tetragonal calcium diazenide (I4/mmm), substitutional C on the N site, 1 in every 16 substituted by r2SCAN meta-GGA => lattice constant a 3.596 Å, lattice constant c 5.991 Å, mean distance from the doped site to its nearest neighbour 1.205 Å, change in volume per atom 1.422 %
monoclinic Hg3Bi2S2Cl8 (C2/m) by SevenNet-l3i5+D3(BJ) (machine-learned potential) => formation energy -0.85 eV per atom
4H-tin disulfide, 2D slab, 1-layer by HSE06 hybrid DFT => ionization potential 7.35 eV [expt.: SnS2 (P-3m1): ionisation energy 6.44 eV (single crystal, 300 K, slight surface contamination, possible band bending, XPS)]
Na2LiSbO4 (P-6m2), neutral Na-on-Li antisite, under -1% of biaxial strain in the (0001) plane (on the ordered crystal's own axes), 32-atom cell, from the pure elements by DFT (PBEsol) => formation energy 0.82 eV
monoclinic manganese vanadium indium boride (MnVInB2) (C2/m) by DFT (PBEsol) => mean distance from Mn to its 6 nearest neighbours 2.174 Å, mean distance from V to its 6 nearest neighbours 2.194 Å
orthorhombic ordered ZnS0.75Te0.25 (Amm2) by PBE0@PBE => calculated band gap 2.25 eV
trigonal Si2CGe (P3m1), substitutional P on the Ge site, 11.1% P substitution by PBE+rVV10L => density of states within about 0.4 eV of the Fermi level 0.245 states/eV per atom
GeSe2 (I-42d) by LAK => calculated smallest direct gap 2.304 eV [expt.: GeSe2 (P21/c): band gap 2.5 eV (crystalline)]
In2CdSnO4 (Pmm2), neutral In-on-Sn antisite, 32-atom cell by DFT (PBEsol) => mean outward shift of the defect site's first shell of neighbours 0.049 Å, largest shift of a host atom 0.061 Å
tetragonal tungsten trisulfide (P4/ncc), 2D slab, 2-layer slab by HSE06 hybrid DFT => ionization potential 6.21 eV
trigonal ScGe2SbSe5 (P3m1) by DFT (PBE) => hole mass (harmonic mean over directions) 0.806 m_e
Mg4GeSiO8 (P3m1), neutral Mg vacancy (site 2 of 2), 28-atom cell by DFT (PBE) => net spin moment of the cell 2 μB, largest spin moment on one atom 0.296 μB